{"compound": "polar o-phase (Pca21) ZrO₂ (001) film with 6 layers of metal ions and vacuum on both sides", "system": "polar axis c, 1×2 cell, with 2 × (OH⁻ added on the positive face and H⁺ added on the negative face), doped with 2 In for Zr and 1 O vacancy per 53 Å² cell, dopants in the outermost cation layer at the polarization's positive face", "method": "r2SCAN+rVV10", "remark": "this method missed its lab check; includes a lasting rearrangement of the host; includes a rearrangement of a face with the dopants in the middle", "E(In at site) − E(In at mid-film), negative if favorable [eV per In]": -0.163}